First-principles data

[r2SCAN ΔSCF] wurtzite AlN in P6₃mc, hexagonal, defect pair of substitutional scandium on the aluminum site and a hydrogen interstitial (Sc_Al–Hᵢ), charge -1, atom: Al with 1 H at 1.78 Å and 4 N at 1.88 to 1.96 Å, 1.8 Å from the defect (remark: such values missed their lab check, which had only other elements): change in aluminum 2p binding energy from its perfect-crystal value = -0.75 eV, Al 2p BE shift due to initial-state effects, relative to the perfect lattice = -0.65 eV, screening contribution to the Al 2p binding-energy shift with respect to the pristine crystal = -0.10 eV
[r2SCAN meta-GGA] R3m InGaZnO₄ with 11.1% of the In atoms replaced by B (1.4×10²¹ cm⁻³), crystalline, Ga and Zn in distinct layers, ordered neutral dopants, lattice constants fixed at pristine r2SCAN values, dopant site symmetry m, SOC neglected (remark: the same calculation in HSE06 missed its lab check; another form is close in energy, and other methods may prefer it): computed change in the gap between the host-like VBM and CBM on doping = -0.049 eV
[LAK on r2SCAN geometries] a-InGaZnO (In:Ga:Zn = 4:1:1), O atom (bonded to 3 In; 3.92 Å from the defect) at an O vacancy holding one H (charge +1; as H on metal; the missing O was bonded to 4 In; nearest metals In at 2.1 Å, In at 2.3 Å, In at 2.5 Å, In at 2.6 Å and Ga at 3.3 Å) (remark: such values missed their lab check; a learned potential made the glass): ¹⁷O NMR quadrupolar coupling parameter C_Q = 3.70 MHz
[optB88-vdW//rev-vdW-DF2] surface reaction Co(tmeda)Cl₂(a) + SiCl₃(a) → Co(tmeda)Cl(a) + SiCl₄(a) on a slab of Si-terminated CoSi₂(111), tmeda: tetramethylethylenediamine (remark: the same calculation in rev-vdW-DF2 missed its lab check; close to its periodic image, so may depend on the cell's size; further bonds break past the saddle): energy barrier measured from the isolated adsorbed reactants = 0.47 eV